{"compound": "Rb₄CsF₅", "space_group": "R-3m", "method": "G0W0 with spin-orbit coupling", "computed electronic band gap [eV]": 9.5}
{"compound": "NaKO", "space_group": "P4/nmm", "method": "HSE06", "computed electronic band gap [eV]": 4.0}